* orthorhombic LaMgAuGa2 (Imm2): r²SCAN unscreened plasma energy of the conduction electrons 4.41 eV, smallest principal value of unscreened ħω_p 4.04 eV, lowest volume plasmon energy Ep 12.55 eV, −ε1/ε2 at 633 nm 0.13, solar absorptance of an opaque sample 42 %, visible light transmittance of a 10 nm film 22 %
* hexagonal NdCdTl (P6_3/mmc): r²SCAN unscreened plasma energy of the conduction electrons 3.51 eV, lowest volume plasmon energy Ep 10.55 eV, solar absorptance of an opaque sample 45 %, visible light transmittance of a 10 nm film 24 %, energy width ΔE of the hyperbolic window 0.00 eV, absorptive part ε2 of the interband dielectric function averaged from 800 to 2500 nm 31